Computed values

Within LDA, H₂As₂ZrO₆ (P3̄m1, trigonal) is found to have a CBM effective mass of 0.68 m₀.